Ba<sub>2</sub>HfO<sub>4</sub> [Pbam, orthorhombic] by r2SCAN meta-GGA => heat of formation -3.3 eV atom⁻¹
HfZrRh<sub>2</sub>As<sub>2</sub> [P-4m2, tetragonal] by revPBE0 => calculated band-gap energy 2.1 eV